Computed values

Formula  Space group  System  Theory  Remark  Result
V4Mn5  I4/mmm  -  PET-OMat-S (machine-learned potential)  -  Hill-averaged shear modulus G_H 101.9 GPa; aggregate Young's modulus Y (VRH) 261.1 GPa; C11 352.4 GPa; C12 125.7 GPa; C13 119.3 GPa; C33 361.0 GPa
NiAg4  I4/mmm  -  PBEsol  -  formation energy 0.1 eV per atom
Ru7Pt  P-6m2  -  WC  -  cell volume per atom 14 Å³ per atom
Ba2ZrGeO6  P4/mmm  -  SevenNet-0 (machine-learned potential)  without LO-TO splitting  highest optical phonon frequency at Γ 698 1/cm
FrKNaAuTe2  P3m1  -  r²SCAN  -  theoretical bandgap energy 0.0 eV
Ir4CoAl5  P4/mmm  +1.2% biaxial strain parallel to (001)  r²SCAN  -  DOS near E_F (about ±0.2 eV) 0.166 states/eV per atom; degree of spin polarisation around E_F 26.83 %; largest local magnetic moment (spin contribution) 0.795 μB; strain energy 4.880 meV atom⁻¹; avg. in-plane stress (+ = tension) 5.158 GPa
Ti5Ga  Cmmm  -  HISS  -  cell volume per atom 16 Å³ per atom
Tl2GeSe3  P-1  -0.75% biaxial strain in the (001) plane  r²SCAN  -  maximum distance from Ge to its first-shell neighbors 2.418 Å; strain along the (001) plane normal 0.472 %
Mg3Pt2Al4  C2/m  -  SevenNet-0 (machine-learned potential)  -  formation energy -0.6 eV per atom
NiCN2 (nickel carbodiimide)  Cmcm  -  PBEsol+SOC  -  magnetization M 0.0 μB per atom
BTe3O3F15  P63/m  -  HSE06+D3  -  theoretical min. direct gap 6.495 eV
Ba2Pb4HfO8  I4/mmm  -  LDA  doubtful: it includes the strain energy of another functional's geometry  formation energy -2.2 eV per atom
Sr3V2O8  R-3m  -  r²SCAN-L  -  electron effective mass 2.20 m_e
Ba5BiPO2  Cm  -  PBEsol  -  theoretical bandgap energy 1.0 eV
Pd2PtCd2S8  C2/m  -  vdW-DF  doubtful: it includes the strain energy of another functional's geometry  formation energy -0.4 eV per atom
Al5Sb3Te3  Pmm2  -  r²SCAN  -  electron effective mass 0.21 m_e